DFT-HSE06 run on ordered Hf0.5Ti0.5O2(110) (I41md, tetragonal), t_film = 7.1 Å finished: computed smallest direct gap = 4.308 eV
PBE+rVV10L run on Ag2As2S3Te2Se (Cm) finished: DOS within ~0.4 eV of EF = 0.315 states/eV per atom
DFT-PBE run on Pb2SnS2Se (P3m1) finished: cell volume per atom = 27 Å3/atom
PET-OMAD-S (machine-learned potential) run on CdZn5S6 (P3m1), Cl substituting for S (site 1 of 6), 1 in 18 finished: substitutional energy = 0.8 eV
PET-MAD-S 1.6 (machine-learned potential) run on Cr3Si-type PtTi3, neutral Pt antisite on the Ti site, Ti-rich case, periodic cell with 32 atoms finished: formation energy E_f = 1.6 eV
PBE+D3(BJ) run on δ-gallium monoselenide, sheet, thickness of 4 layers finished: conduction band minimum below the vacuum level = 4.1 eV; vs lab value: GaSe (phase not stated): electron affinity 3.35 eV
DFT-PBEsol run on WTa2CN2(010) (Amm2, orthorhombic), t_film = 7.3 Å finished: work function = 4.5 eV
PET-MAD-S 1.6 (machine-learned potential) run on Sn2NbS4Se2 (Cm, monoclinic), sheet, number of layers: 1 (remark: doubtful: it includes the strain energy of another functional's geometry) finished: heat of formation = -0.6 eV per atom
DFT-PBE run on WC-type niobium(III) nitride(11-20), t_film = 7.4 Å finished: work function = 4.1 eV; vs lab value: NbN (phase not stated): work function 3.92 eV
DFT-PBEsol run on PbFeHf (P-62m, hexagonal) finished: net spin moment = 0.4 Bohr magnetons per atom
DFT (LDA) run on SnGeSeTe (R3m) finished: B0 = 46 GPa
PBE+D3(BJ) run on In2PBr (Pmn21) finished: lowest optical phonon frequency at Γ (imaginary shown as negative) = 21.74 cm^-1